Calculated properties

formula	symmetry	functional	average volume per atom [Å³/atom]
orthorhombic Sc₂Ru₃Al	Cmmm	r2SCAN+SOC	15.3
Ti4Mn4Co4Sn3Ge	P-43m	hybrid DFT (HSE06)	13.1